Calculations on a Ga atom (bonded to 4 O at 1.77 to 1.93 Å) in a-InGaZnO4 at a low density of 5.53 g/cm³ (melt-quench model no. 4, without defects) with HSE06 on r2SCAN geometries (remark: such values missed their lab check; a learned potential made the glass) yield a ⁷¹Ga quadrupole coupling constant (C_Q) of -27.3 MHz.